First-principles data

[HSE06 hybrid DFT] Cs₂Sr₂PAs in P4mm, neutral P_As defect, 24-atom cell, chemical potentials of the pure elements (remark: doubtful: it includes the strain energy of another functional's geometry): formation energy = 0.3 eV
[DFT (PBEsol)] Cr₂Pd₉Sb in P4/mmm, neutral Sb_Pd defect (site 1 of 4), 24-atom cell, chemical potentials of the pure elements: formation energy = 2.5 eV
[vdW-DF-cx] Mg₁₄SiSb in P6̄m2, neutral v_Mg defect (next to 12 Mg), 32-atom cell, chemical potentials of the pure elements (remark: doubtful: it includes the strain energy of another functional's geometry): formation energy = 1.0 eV
[r2SCAN meta-GGA] YSAG (Y₃Sc₂Al₃O₁₂), neutral Y_Sc defect, 80-atom cell, chemical potentials of the pure elements: formation energy = 0.7 eV
[SevenNet-0 (machine-learned potential)] MgLaNO in Pmc2₁, neutral v_N defect, 32-atom cell, chemical potentials of the pure elements: formation energy = 2.1 eV
[DFT (PBEsol)] SrLaCoH₆ in F4̄3m, neutral v_Co defect, 36-atom cell, chemical potentials of the pure elements: formation energy = 1.3 eV
[optB88-vdW] HfZrCGe in P6̄m2, neutral v_Zr defect, 32-atom cell, chemical potentials of the pure elements (remark: doubtful: it includes the strain energy of another functional's geometry): formation energy = 4.3 eV
[DFT-LDA] VPt₂Pd in P4/mmm, neutral Nᵢ defect, 32-atom cell, chemical potentials of the pure elements (remark: doubtful: it includes the strain energy of another functional's geometry): formation energy = 0.1 eV